- F6MgSn2 (space group C2/c, no. 15): a learned potential, Reuss's bound at 300 K, on a structure that the potential relaxed and DFT didn't Reuss-averaged bulk modulus BR at 300 K (ML potential) 10.5 GPa